Zn2Ni4ScYSr2 (C222, #21) by HSE06 -> bulk modulus 64 GPa
CuV3N (Pm-3m, #221), keeping the Co3CuN lattice by HSE06 -> density of states within about 0.2 eV of the Fermi level 0.555 states/eV per atom
AlGa5P2As4 (R3, #146), +1.2% uniaxial deformation along [1-100] by GFN1-xTB (tight binding) -> volume 23.2 Å³/atom
ZnBeS2 (Pmn21, #31) by GLLB-SC -> mean electron effective mass 0.41 m_e
LaBiSc2O6 (R3) by PBEsol -> mean electron effective mass 0.68 m_e
V2Ba2Se2OF2 (I4/mmm, #139) by HSE06 (remark: not the ground state) -> elastic constant C44 42.59 GPa, largest spin moment on one atom 2.382 μB, Poisson's ratio (Hill average) 0.242, longitudinal speed of sound in a polycrystal 4.677 km/s, transverse speed of sound in a polycrystal 2.728 km/s, elastic Debye temperature 334.9 K
L12 Pt3V by r2SCAN+rVV10 -> density of states within about 0.2 eV of the Fermi level 0.947 states/eV per atom, mean Fermi velocity 2.936 10⁵ m/s, spin polarisation near the Fermi level 63.57 %, largest spin moment on one atom 1.675 μB; vs measured: Pt3V (phase not stated): ordered moment 1 μB (for V, 1.7 K, atomically ordered)
In6PN4Sb (P3m1, #156) by MS1 -> density of states within about 0.4 eV of the Fermi level 0.149 states/eV per atom
HfBi2CaO6 (R3, #146) by HSE06 -> lattice constant a 5.929 Å, lattice constant c 15.06 Å, density 7.956 g/cm³, mean distance to the nearest neighbour 2.136 Å, mean distance from Bi to its 6 nearest neighbours 2.425 Å
rock-salt SrO (Fm-3m), +2.4% biaxial strain in the (110) plane, other dimensions held by HSE12s -> computed smallest direct gap 5.116 eV; vs measured: unstrained SrO (NaCl structure, Fm-3m): smallest direct gap 5.79 eV (2 K, at X)
ScGe2NbO6 (Amm2, #38) by HSE06 -> computed smallest direct gap 4.029 eV
Zn2TaHf (P4/mmm, #123) by PET-OMat-S (machine-learned potential) -> volume 17.1 Å³/atom